First-principles data

With r²SCAN, we obtain for a Ga atom (bonded to 4 O; 2.67 Å from the defect) at an O vacancy holding one H (charge +1; as H on metal; the missing O was bonded to 1 In and 2 Ga; nearest metals In at 2.0 Å, Ga at 2.7 Å, Ga at 2.9 Å, Zn at 3.2 Å and Zn at 3.3 Å) in amorphous InGaZnO4 of low density (4.75 g/cm³) (remark: not checked against measurements; a learned potential made the glass; includes a lasting rearrangement of the glass; without the cell's charged background, about 0.2 eV higher per unit of positive charge; with the core hole its sign may differ) an initial-state contribution to the Ga 1s binding energy shift from the average over Ga atoms in the defect-free film of 0.28 eV and an initial-state ΔBE(Ga 1s) vs. the same atom without the defect of 0.23 eV.